Simulation summary

* KTlLiRhF6 (F-43m): MS-B86bl mean electron effective mass 2.08 electron masses
* Sr2SiS4 (P21/m), Bi substituting for S (site 2 of 3), 1 in 16: r²SCAN0 computed gap between filled and empty levels 2.134 eV, net spin moment of the cell 1 μB, largest spin moment on one atom 0.289 μB
* PtPd2Al (I4/mcm), (101) surface, 4.4 Å film: DFT-HSE06 density of states within about 0.2 eV of the Fermi level 0.344 states/eV per atom
* Zr3CN2 (P-6m2), P substituting for C, 1 in 6: DFT-r2SCAN lattice constant a 3.243 Å, lattice constant c 16.72 Å, mean distance from the doped site to its 6 nearest neighbours 2.468 Å, change in volume per atom 2.170 %
* La2RhPdGe4 (1 1 0) (Amm2), 4.6 Å film: DFT-HSE06 density of states within about 0.2 eV of the Fermi level 0.477 states/eV per atom
* Cu2MnGeS4 (I-42m), Cd atom occupying a Cu lattice site, 1 in 8: DFT-PBEsol density of states within about 0.4 eV of the Fermi level 0.156 states/eV per atom, spin polarisation near the Fermi level -55.52 %, net spin moment of the cell 19 μB, largest spin moment on one atom 3.902 μB
* Mg4PdBi (C2/c), (001) surface, 7.9 Å film: DFT-HSE06 work function 3.87 eV
* Sc3RhGaAl2Sn2 (Amm2): DFT-r2SCAN formation energy -0.75 eV per atom
* PbB2Se4 (1 0 0) (I422), 11.1 Å film: DFT-r2SCAN ionization potential 5.71 eV
* Ca5As3 (P63/mcm), Si substituting for As, 8.33% Si: DFT-r2SCAN density of states within about 0.4 eV of the Fermi level 0.229 states/eV per atom
* La3Mn2Sb3O14 (R-3m), Ge atom occupying a Sb lattice site, 1 in 6: r²SCAN+rVV10 net spin moment of the cell 19 μB, largest spin moment on one atom 4.215 μB
* hafnium triselenide (P21/m), C atom occupying a Se lattice site (site 1 of 3), 1 in 24: PET-MAD-S 1.6+D3(BJ) (machine-learned potential) substitution energy 3.65 eV